DFT results

When a recoiling B atom in BN (hexagonal BN structure, bonded to 3 N, 192-atom cell at 0 K, at r2SCAN+rVV10's lattice, kicked along [0.82 0.18 -1 0.92], 69° from pointing at a bonded neighbour, on a line that passes 0.7 Å from the B atom 4.3 Å ahead, one trajectory after a recoil of 35.7 eV) is calculated with RPBE on r2SCAN geometries (remark: not checked against measurements; run without spin, though a magnetic state lies lower), the E_stored (relaxed defect configuration) is 14.96 eV.
We ran HSE06 on r2SCAN geometries on a knocked-on tungsten atom in WS2 (2H phase, one run with a 32.6 eV PKA bonded to 6 S atoms, 150-atom cell at 0 K, r2SCAN+rVV10 lattice constants, PKA launched ~3° off [-1010] and 38° from the vector to a bonded neighbour, aimed 1.5 Å wide of the S atom 1.9 Å in front) (remark: not checked against measurements; run without spin, though a magnetic state lies lower) and found that its E_stored (relaxed defect configuration) is 10.95 eV.